DFT results

Compound; Symmetry; System; Method; Result; observed
hcp Ag; P63/mmc, no. 194; -; SCAN; density of states within about 0.2 eV of the Fermi level 0.272 states/eV per atom; -
PtAl4; Ccce, no. 68; -; DFT (PBEsol); density of states within about 0.2 eV of the Fermi level 0.383 states/eV per atom; -
PTaC2; R3m, no. 160; -; r2SCAN+rVV10+SOC; "density of states within about 0.2 eV of the Fermi level 0.615 states/eV per atom; mean Fermi velocity 2.599 10⁵ m/s"; -
SnVH3; Cmcm; -; DFT (PBEsol); "density of states within about 0.2 eV of the Fermi level 0.351 states/eV per atom; spin polarisation near the Fermi level 39.96 %; largest spin moment on one atom 1.799 μB"; -
Co4InBi; P-6m2, no. 187; -; r2SCAN meta-GGA; "density of states within about 0.2 eV of the Fermi level 1.151 states/eV per atom; spin polarisation near the Fermi level -76.14 %; largest spin moment on one atom 1.848 μB"; -
Ti; Fm-3m; -; DFT-LDA; "density of states within about 0.2 eV of the Fermi level 1.588 states/eV per atom; mean Fermi velocity 3.765 10⁵ m/s; shear modulus (Hill average) 33.71 GPa; Young's modulus (Hill average) 92.67 GPa; elastic constant C11 142.3 GPa; elastic constant C12 113.7 GPa"; "Ti (P63/mmc): shear modulus = 44.8 GPa (polycrystal, annealed); Ti (hcp, P63/mmc): Young's modulus = 110 GPa"
CuZn2O3; P3m1, no. 156; -; DFT (PBE); density of states within about 0.2 eV of the Fermi level 0.533 states/eV per atom; -
A15 Nb3Pt; Pm-3n; +2% biaxial strain in the (001) plane, other dimensions held; optB88-vdW; density of states within about 0.2 eV of the Fermi level 1.300 states/eV per atom; -